Simulation summary

the surface reaction HCOOH(ads) + O(ads) → HCOO(ads) + OH(ads) on Mo(111) was studied in rev-vdW-DF2 (remark: this method missed its lab check), where its activation energy Ea (reference: reactants adsorbed separately) equals 0.01 eV. Within LAK on r2SCAN geometries, ZnO:Mo (P6₃mc) with [Mo] = 8.8×10²⁰ cm⁻³ (2.08% of Zn sites) (periodic array of neutral dopants, at the undoped r2SCAN lattice, no spin-orbit coupling) (remark: the same calculation in HSE06 missed its lab check) is found to have a Moss–Burstein shift from rigid-band filling of the pure host to the same electron concentration of 1.615 eV, a rigid-band electron optical effective mass of the undoped host at equal carrier density of 0.520 mₑ and an unscreened plasma energy of the undoped host in the rigid-band approximation at the same electron concentration of 2.16 eV.